* clean Si(100)-p(2×2) buckled-dimer surface after addition of 1.7 HF per nm², recoil ejection of H from the surface, H bonded to 1 surface Si atom and 0.07 Å lower than the highest atom, initial velocity along the outward normal, 1.18 nm² supercell, T = 0 K: RPBE on r2SCAN geometries (remark: the same calculation in r2SCAN missed its lab check on differences between elements' cohesive energies) frozen-atom removal energy (to take neutral H far away with every atom frozen) 3.32 eV